Calculated properties

| Compound | Space group | Case | Theory | Remark | Result |
|---|---|---|---|---|---|
| hydroxylated α-cristobalite SiO₂(101) with 4.9 single silanols per nm² | - | etch step (*O)SiF3 + H2O(g) → *OH + SiF3(OH)(g) (H2O breaking the last Si-O back bond; once the site has reacted with 2 HF), surface unit cell of 1.63 nm² | HSE06-D3(BJ)//r²SCAN+rVV10 | r2SCAN+rVV10 missed its lab check on barriers | energy barrier from the adsorbed state 1.36 eV; ETS relative to the separated reactants 0.74 eV; Ea,rev (from the adsorbed products) 1.04 eV |
| O-precovered Ru(0001) (0.25 ML, hcp hollows, 2×2 overlayer) | - | reaction Ru(dmbd)(CO)3 → C9H9O3Ru* + H* (dissociative adsorption; dmbd = 2,3-dimethylbutadiene), surface cell area 1.01 nm² | transition-state theory on rev-vdW-DF2//r²SCAN+rVV10 | r2SCAN+rVV10 missed its lab check on barriers; a higher saddle may lie on the way | log10 of the rate coefficient in s⁻¹ for crossing the barrier out of the adsorbed state at 100 °C -8.8; log10 of the rate coefficient in s⁻¹ for crossing the barrier out of the adsorbed state at 200 °C -4.2; log10 of the rate coefficient in s⁻¹ for crossing the barrier out of the adsorbed state at 300 °C -1.1; log10 of the rate coefficient in s⁻¹ for crossing the barrier out of the adsorbed state at 400 °C 1.0 |
| Ga-Zn-O in the amorphous phase (Ga:Zn at. ratio 1:1) | - | O atom (bonded to 1 Ga and 2 Zn; to 1 Ga and 3 Zn without the defect; 2.76 Å from the defect) at interstitial H (charge -1; as a hydroxyl; nearest metals Ga at 2.5 Å, Ga at 2.5 Å, Zn at 2.5 Å, Zn at 2.6 Å and Zn at 2.8 Å) | DFT-r2SCAN | not checked against measurements; a learned potential made the glass; metals trap two of the electrons, and in HSE06 such forms are almost never as stable as charge +1; without the cell's charged background, about 0.2 eV higher per unit of positive charge; with the core hole its sign may differ | initial-state O 1s core-level shift (CLS) from the mean O binding energy in the defect-free film -0.62 eV; initial-state O 1s core-level shift (CLS) from the same atom's binding energy in the pristine structure -0.48 eV |
| amorphous InGaZnO_x (In/Ga/Zn molar ratio 3/1/2) | - | Ga atom (bonded to 5 O at 1.90 to 2.16 Å), quenched structure 2, no defects | HSE06 on r²SCAN geometries | such values missed their lab check; a learned potential made the glass | ⁷¹Ga quadrupole coupling constant (C_Q) -14.0 MHz |
| amorphous Ru₃₇Ta₃₇N₂₆ with one added Ru atom | - | geometry-optimized from the largest cavities, site average | PBEsol on r²SCAN geometries | not checked against measurements; a learned potential made the glass | formation energy in the Ru-rich limit (bulk Ru reference) 1.01 eV |
| surface reaction CH₃CHCH(ads) → CH₃CCH(ads) + H(ads) on ScSi(010) with mixed Sc/Si termination (c < a < b) | - | - | rev-vdW-DF2 | the program warned about an electronic state | r(C···H) of the scissile bond in the transition structure 1.80 angstrom; absolute value of the transition-state imaginary frequency, frozen slab 797 cm-1; Q_ads^TS (Bader, net) -1.25 e; ZPE correction to Ea,fwd -0.22 eV |
| single Co adatom on Mo(110) covered by one pseudomorphic Ag layer | - | - | transition-state theory on RPBE with r²SCAN+rVV10's prefactor | not checked against measurements; the clean slab's structure differs between functionals; the added element's arrangement is assumed | rate constant k_hop(25 °C) per path, easiest direction 2.7e+08 s⁻¹; rate constant k_hop(100 °C) per path, easiest direction 1.7e+09 s⁻¹; rate constant k_hop(250 °C) per path, easiest direction 1.4e+10 s⁻¹; rate constant k_hop(400 °C) per path, easiest direction 4.3e+10 s⁻¹ |
| intermetallic LaSn₂ | Cmmm | structure optimized with r2SCAN, axes chosen so that b > c > a | PBEsol + Boltzmann transport with a constant mean free path | the same calculation in r2SCAN missed its lab check | ordinary Hall effect (OHE) coefficient in a weak a-axis magnetic field at 295 K (negative for electrons) 7.56 ×10⁻¹⁰ m³/C; initial slope dρ_H/dB of the ordinary Hall resistivity for B ∥ b at 295 K (negative if electron-like) -3.25 ×10⁻¹⁰ m³/C; normal Hall coefficient at 295 K in a weak magnetic field parallel to c (negative for n-type conduction) 1.69 ×10⁻¹⁰ m³/C; directionally averaged low-field Hall coefficient R0 at T = 295 K 2.00 ×10⁻¹⁰ m³/C |